{"formula": "isolated neutral Lu–Ta diatomic system", "case": "head-on impact, CM-frame energies, lowest electronic state obtained", "xc": "scalar-relativistic Hartree-Fock", "remark": "not checked against measurements; lacks spin-orbit coupling, which matters here", "distance of closest approach (at 1 eV) [Å]": 2.192, "distance of closest approach (at 3 eV) [Å]": 2.021, "distance of closest approach (at 10 eV) [Å]": 1.749, "distance of closest approach (at 30 eV) [Å]": 1.483, "distance of closest approach (at 100 eV) [Å]": 1.203}
{"formula": "GaN:Mg,Ti (8.33 and 8.33 cat%, respectively), layered hexagonal structure with the layers fixed flat", "case": "wz (0001) in-plane lattice, ε_∥ = -2%, 1 SQS, Ga40Mg4Ti4N48", "xc": "r2SCAN", "remark": "not checked against measurements", "energy relative to the wurtzite film [meV per formula unit]": 562.8}
{"formula": "ZrC", "sg": "Fm-3m, cubic", "case": "tin-on-zirconium substitution, chemical-potential range limited by precipitation of the pure elements or by vacancies forming spontaneously, without other compounds as competing phases", "xc": "r2SCAN", "remark": "not checked against measurements", "solution energy (Zr-rich, Sn from bulk Sn) [eV]": 4.83, "solution energy (C-rich, Sn from bulk Sn) [eV]": 3.68}
{"formula": "wurtzite AlN with 8.33% Be and 8.33% Hf on the cation sublattice", "case": "stress-free, single Al40Be4Hf4N48 special quasirandom structure, collective polarization reversal through the hexagonal-BN-like intermediate", "xc": "PBEsol", "remark": "not checked against measurements", "switching barrier [meV per formula unit]": 143.2, "energy of the reversed state relative to the start, with the dopants left in place [meV per formula unit]": -5.3, "spontaneous polarization (half the charge switched along c) [μC/cm²]": 125.7}
{"formula": "wet-etch step in which aqueous HF2⁻ breaks the In-As bond of the InAs cluster model In(OH)2(H2O)-AsH2", "case": "3 additional explicit H₂O, etchant at 1 mol L⁻¹, path starting with binding of the new group at the metal center", "xc": "ωB97M-V/SMD//B3LYP-D4", "remark": "this method missed its lab check; the vibrations don't confirm a saddle; includes the metal's uptake of water; the metal may hold too few waters", "electronic energy of the fourth transition state relative to the separated reactants (In-As breaks) [kJ/mol]": -50.8}
{"formula": "reaction Co(iPr-amd)2* → Co(iPr-amd)* + iPr-amd* on Co/Si-terminated CoSi(100) precovered with 1.9 N(CH3)2 per nm²", "case": "1.56 nm² cell, iPr-amd: N,N'-diisopropylacetamidinate", "xc": "rev-vdW-DF2", "remark": "this method missed its lab check on clean surfaces' barriers; close to its periodic image, so may depend on the cell's size; the barrier may be far too high, as the path may not begin at the reactant's lowest pose; the surface itself rearranges; the layer rearranges into a higher form than its reference, and a lower one may exist; only an estimate, as no saddle converged", "activation barrier from the adsorbed reactant [eV]": 2.30}
{"formula": "O interstitial defect in the vicinity of the orthorhombic Hf0.5Zr0.5O2(100)/a-SiO2 interface", "case": "interface 2, 0.8 Å into a-SiO2, charge +2: bonded to 1 O + 1 Si, charge -2: bonded to 1 Hf + 2 Si", "xc": "TASK", "remark": "one site in one model; includes a wider rearrangement of the stack; its rebonding leaves an atom further out short of a bond; the same calculation in HSE06 missed its lab check", "transition level above valence band of orthorhombic Hf0.5Zr0.5O2 (+2/+1) [eV]": 0.37}
{"formula": "wurtzite GaN", "sg": "P6_3mc, hexagonal", "case": "zinc-on-gallium substitution adjacent to a cadmium-on-gallium substitution, charge 0, spin 1, about C1 symmetry, nucleus: Cd with 4 N at 2.12 to 2.23 Å, part of the defect, 2.17 Å from the atom with the most spin", "xc": "HSE06", "net spin on the atom (in its Voronoi cell) [electrons]": 0.072, "net s spin on the atom (in its PAW sphere) [electrons]": -0.029, "net p spin on the atom (in its PAW sphere) [electrons]": 0.047, "net d spin on the atom (in its PAW sphere) [electrons]": 0.072, "net f spin on the atom (in its PAW sphere) [electrons]": 0.006}
{"formula": "hydroxylated α-Al2O3 (0001) with a bridging OH density of 15.3 nm⁻²", "case": "reaction O-H* + Ta(NtBu)(NMe2)3 → O-Ta(NtBu)(NMe2)2* + HNMe2 (first ligand exchange), slab area 1.37 nm² per cell", "xc": "rev-vdW-DF2//r2SCAN+rVV10", "remark": "r2SCAN+rVV10 missed its lab check on barriers; a lower path may exist", "activation barrier (from the adsorbed state) [eV]": 0.69, "transition-state energy (relative to the separated reactants) [eV]": -0.24, "reverse barrier (from the adsorbed products) [eV]": 0.04}
{"formula": "a free-standing (001) film of 6 cation layers cut from monoclinic (P21/c) ZrO2", "case": "2×1 cell, bare, doped with 2 Sc for Zr and 1 O vacancy per 54 Å² cell, dopants in the outermost cation layer", "xc": "one-shot HSE06 on r2SCAN+rVV10 orbitals and geometries", "remark": "the same calculation in r2SCAN+rVV10 missed its lab check; the doped film is only metastable with the dopants in the middle; includes a rearrangement of a face with the dopants in the middle", "segregation energy from the film's middle (negative if favorable) [eV per Sc]": -0.647}
{"formula": "periclase (MgO)", "case": "nitrogen-on-oxygen substitution adjacent to a gallium-on-magnesium substitution, charge +1, spin 1/2, about C2v symmetry, nucleus: Mg with 5 O at 2.08 to 2.11 Å and 1 N at 2.22 Å, 2.22 Å from the atom with the most spin", "xc": "HSE06", "remark": "the isotropic part lacks core polarization", "isotropic ²⁵Mg hyperfine coupling a [MHz]": 2.05, "axial ²⁵Mg hyperfine coupling b (A∥ = a + 2b) [MHz]": -0.19}
{"formula": "one F atom replacing one O atom in amorphous Ga-Zn oxide (Ga:Zn atomic ratio 5:1)", "case": "averaged over sites", "xc": "DD-PBE0 + transition-state theory with r2SCAN prefactors", "remark": "a learned potential made the glass; not checked against measurements; a lower hop is often missed; one hop doesn't show how mobile it is", "log10 of the lowest-barrier hop's rate per second (charge +1, F moves to another place, at 100 °C)": -4.4, "log10 of the lowest-barrier hop's rate per second (charge +1, F moves to another place, at 250 °C)": 0.7, "log10 of the lowest-barrier hop's rate per second (charge +1, F moves to another place, at 400 °C)": 3.5}
{"formula": "bare (0001)-oriented β-Si3N4 surface", "case": "F atom (bonded to S; one of 5 alike) of intact adsorbed SF6, θ = 0.67 nm⁻²", "xc": "r2SCAN ΔSCF on r2SCAN+rVV10 geometries", "remark": "not checked against measurements; the surface is metastable, as it has a lower form; at best metastable, as a reacted form is lower; less sure, as electrons probably drifted into a level that the hole pulls down", "core-level F 1s binding-energy shift (relative to F bonded to S in gaseous SF6) [eV]": -0.69, "final-state (screening) part of the F 1s shift (relative to F bonded to S in gaseous SF6) [eV]": -2.23}
{"formula": "monoclinic HfO2", "sg": "P2_1/c, monoclinic", "case": "osmium-on-hafnium substitution, charge -1, spin 1/2, about C1 symmetry, nucleus: Hf with 7 O at 2.05 to 2.23 Å, 3.16 Å from the atom with the most spin", "xc": "HSE06", "remark": "hardly checked against measurements for such a metal; the isotropic part lacks core polarization", "principal ¹⁷⁷Hf hyperfine value (smallest in size) [MHz]": 17.7, "principal ¹⁷⁷Hf hyperfine value (middle in size) [MHz]": 18.5, "principal ¹⁷⁷Hf hyperfine value (largest in size) [MHz]": 19.4}
{"formula": "AlN", "sg": "P6_3mc, hexagonal", "case": "ordered alloy formed by replacing 1 out of every 4 Al atoms with Y, WZ structure, P3m1 Al3YN4 cell, charge state q = 0, Y substituted on whole (0001) planes, tension ∥ [0001], other σ_ij = 0", "xc": "r2SCAN", "remark": "the cell distorts with no load, and only one orientation of that was followed; a plane has slipped, so the cell is no longer wurtzite", "true tensile stress (at 13.8% tensile strain) [GPa]": 34.1, "true tensile stress (at 17.5% tensile strain) [GPa]": 30.4}
{"formula": "3C-SiC (F-43m) containing 1.5×10²¹ cm⁻³ of substitutional Se_C (3.12% of the C sublattice)", "case": "non-SOC calculation, ordered array of neutral impurities, host at its undoped r2SCAN lattice constants", "xc": "r2SCAN", "remark": "not checked against measurements; the Fermi level is uncertain", "Fermi level above the conduction band edge [eV]": 0.735}
{"formula": "Cu at the W Σ3 (112) symmetric tilt GB with [1-10] tilt axis (bcc)", "case": "1 solute atom per 0.74 nm²", "xc": "r2SCAN", "remark": "only its sign was checked against measurements", "Rice-Wang change in the work of separation per solute atom (negative if embrittling) (solute left where the cleavage finds it) [eV]": -1.00, "change in the work of separation per area (solute left where the cleavage finds it) [J/m²]": -0.22}
{"formula": "Si vacancy near the interface of a SiO2 layer on 4H-SiC(11-20)", "case": "in 4H-SiC, 6.8 Å from interface 1, site coordinated by 4 C", "xc": "HSE06", "remark": "one site in one model; this method missed its lab check", "isotropic C-13 hyperfine coupling of the atom with the most spin (charge state -3) [MHz]": 132.7}
{"formula": "pre-reaction complex of the gas-phase insertion SnCl2 + SiHCl → Sn(SiHCl2)Cl", "case": "S = 0", "xc": "PBE0-D3(BJ)//ωB97X-D3(BJ)", "remark": "not checked against measurements", "enthalpy at 298 K relative to the separated reactants [kJ/mol]": -126.1}
{"formula": "gas-phase proton-transfer reaction Ga(C2H5)3 + CH3CH2OH → Ga(CH3CH2O)(C2H5)2 + C2H6", "xc": "transition-state theory with Eckart tunneling on ωB97M-V//ωB97X-D3(BJ)", "remark": "this method missed its lab check on rates", "log10 of the reaction probability per collision (100 °C, high-pressure limit)": -9.7, "log10 of the reaction probability per collision (200 °C, high-pressure limit)": -9.0, "log10 of the reaction probability per collision (300 °C, high-pressure limit)": -8.5, "log10 of the reaction probability per collision (400 °C, high-pressure limit)": -8.1}
{"formula": "GaMe3 adsorbed on hydroxylated monoclinic ZrO2(001), with 7.5 bridging OH per nm²", "case": "molecular adsorption, coverage 0.93 nm⁻²", "xc": "RPBE-D3//r2SCAN+rVV10", "remark": "not checked against measurements", "adsorption energy (negative if bound) [eV]": -0.83}
{"formula": "gaseous AsOI", "case": "name: iodooxoarsenic", "xc": "binary-encounter-Bethe (BEB) theory on G0W0 levels//ωB97X-D3(BJ)", "remark": "not checked against measurements", "electron energy at the peak of the ionization cross section [eV]": 64}
{"formula": "Si–Cl bond cleavage by F⁻ in Si(SiH3)3–Cl (a cluster model of halogen-etched silicon) in aqueous solution", "case": "6 additional explicit water molecules, 1 M etchant, associative mechanism", "xc": "r2SCAN-D4/SMD//B3LYP-D4", "remark": "this method missed its lab check; the change with temperature is unreliable; rough, as its top isn't a saddle", "log10 of the Eyring rate per bond in s⁻¹ (80 °C, 1 mol/L of etchant)": 7.7}
{"formula": "aqueous conversion of [Bi(NH2OH)(OH)(H2O)6]²⁺ (distorted dodecahedral, singlet, ligand bound by 1 amine N, protonated at O on N) to [Bi(NH2OH)(OH)(H2O)4]²⁺ (octahedral, singlet, ligand bound by 1 O on N, protonated at amine N)", "case": "balanced by liquid water; ligand, in any protonation state: hydroxylamine", "xc": "LC-ωPBE-D3(BJ)/SMD//B3LYP-D4 with no outer waters", "remark": "not checked against measurements", "standard Gibbs energy change at 25 °C [kJ/mol]": -26.7}
{"formula": "a-InGaZnO (In:Ga:Zn = 1:4:1)", "case": "O atom (bonded to 1 Ga and 2 Zn; 3.69 Å from the defect) at an O vacancy holding two H (charge +2; as one H on metal and a hydroxyl; the missing O was bonded to 3 Ga and 1 Zn; nearest metals Ga at 1.8 Å, Ga at 2.0 Å, Ga at 2.4 Å, Zn at 2.7 Å and Ga at 3.5 Å)", "xc": "r2SCAN", "remark": "such values missed their lab check; a learned potential made the glass", "quadrupole coupling C_Q of ¹⁷O [MHz]": 5.41, "field-gradient asymmetry η": 0.57}
{"formula": "amorphous oxide of In and Ga in the atomic ratio 3:1", "case": "O atom (bonded to 3 In and 1 Ga; 3.84 Å from the defect) at interstitial H (charge -1; as a hydroxyl; nearest metals In at 2.4 Å, In at 2.6 Å, In at 2.8 Å, In at 2.8 Å and In at 3.5 Å)", "xc": "r2SCAN", "remark": "such values missed their lab check; a learned potential made the glass; it may ionize in a larger cell; metals trap two of the electrons, and in HSE06 such forms are almost never as stable as charge +1; includes a lasting rearrangement of the glass", "quadrupole coupling C_Q of ¹⁷O [MHz]": 2.05, "field-gradient asymmetry η": 0.73}
{"formula": "gaseous MoO2(NEtMe)", "case": "name: (ethylmethylamido)dioxomolybdenum", "xc": "G0W0@ωB97X-D3(BJ)//ωB97X-D3(BJ)", "remark": "not checked against measurements", "binding energy of occupied level 1 (counted from the highest, with levels of like energy grouped) [eV]": 8.5, "binding energy of occupied level 2 (counted from the highest, with levels of like energy grouped) [eV]": 9.9, "binding energy of occupied level 3 (counted from the highest, with levels of like energy grouped) [eV]": 10.6, "binding energy of occupied level 4 (counted from the highest, with levels of like energy grouped) [eV]": 11.1, "binding energy of occupied level 5 (counted from the highest, with levels of like energy grouped) [eV]": 12.0, "binding energy of occupied level 6 (counted from the highest, with levels of like energy grouped) [eV]": 12.7}
{"formula": "uncovered (0001) face of cobalt", "case": "S atom (bonded to 3 Co of the surface) of reacted SOCl2 (split into S (on Co), O (on Co) and 2 × Cl (on Co)), θ = 1.19 nm⁻²", "xc": "RPBE ΔSCF on r2SCAN+rVV10 geometries", "remark": "not checked against measurements; other products may be lower", "core-level S 2p3/2 binding-energy shift (relative to S bonded to O and 2 Cl in gaseous SOCl2, after adding the adsorbate-free surface's work function) [eV]": -8.35}
{"formula": "reaction IrCp(CO)2* + O* → Ir(cyclo[CCHCHCHCH])(CO)2* + OH* on Ir(211) precovered with 7.7 O per nm²", "case": "cell cross-section 1.82 nm^2", "xc": "optB88-vdW//rev-vdW-DF2", "remark": "the same calculation in rev-vdW-DF2 missed its lab check on clean surfaces' barriers; an adsorbed state may be short-lived", "activation barrier from the separately adsorbed reactants [eV]": 1.19}
{"formula": "amorphous oxide of In and Ga in the atomic ratio 1:5", "case": "O atom (bonded to 1 In and 2 Ga; 3.42 Å from the defect) at an O vacancy with one H 3.0 Å away (charge -1; as H on metal; the missing O was bonded to 3 Ga; the metals nearest to the vacant site are Ga at 1.4 Å, Ga at 1.7 Å, Ga at 2.2 Å, Ga at 3.5 Å and Ga at 3.5 Å)", "xc": "LAK on r2SCAN geometries", "remark": "such values missed their lab check; a learned potential made the glass; metals trap two of the electrons, and in HSE06 such forms are almost never as stable as charge +1; includes a lasting rearrangement of the glass", "quadrupole coupling C_Q of ¹⁷O [MHz]": 4.22}
{"formula": "hydroxylated α-cristobalite SiO2(101) with 4.9 single silanols per nm²", "case": "reaction O-Fe(iPr-amd)* + H2S → O-Fe(SH)* + HiPr-amd (co-reactant's ligand exchange; following O-H* + Fe(iPr-amd)2 → O-Fe(iPr-amd)* + HiPr-amd; the grafted Fe is bonded to one O and one OH of the surface; iPr-amd = N,N'-diisopropylacetamidinato), periodic surface cell, 1.63 nm²", "xc": "ωB97M-V//r2SCAN+rVV10", "remark": "not checked against measurements", "adsorption energy before reaction (negative if bound) [eV]": -0.55, "reaction energy (from the separated reactants to the separated products) [eV]": 0.38, "reaction energy (from the separated reactants to the separated products, at the best site found) [eV]": 0.26, "reaction energy (from the separated reactants to the adsorbed products, before desorption) [eV]": -1.53, "desorption energy of the gaseous product [eV]": 1.91}
{"formula": "amorphous oxide of Ga and Zn in the atomic ratio 1:5", "case": "O atom (bonded to 4 Zn; 3.57 Å from the defect) at an O vacancy (charge +2; the missing O was bonded to 2 Ga and 1 Zn; nearest metals Ga at 1.9 Å, Zn at 2.2 Å, Zn at 3.3 Å, Zn at 3.5 Å and Zn at 3.5 Å)", "xc": "HSE06 on r2SCAN geometries", "remark": "such values missed their lab check; a learned potential made the glass; includes a lasting rearrangement of the glass", "quadrupole coupling C_Q of ¹⁷O [MHz]": 5.18}